DFT results

Formula  System  Theory  Remark  Decrease in IR intensity per cell (single-line equivalent, matched by peak height) [km/mol]
(101) surface of α-cristobalite SiO2 with 4.9 Q³ silanols/nm²  loss peak (mostly the antisymmetric B-O stretch of OH bonded to B) in the infrared difference spectrum (after less before, reacting groups only, field normal to the surface, 20 cm-1 line width) of the step B-O-H* + HfCl4 → B-O-HfCl3* + HCl (earlier: BCl3 binds at O-H and loses Cl as HCl, then H2O replaces the grafted group's Cl with OH, releasing HCl (twice)), cell area 1.6 nm²  r²SCAN+rVV10  not checked against measurements; the product may have lower forms  9.9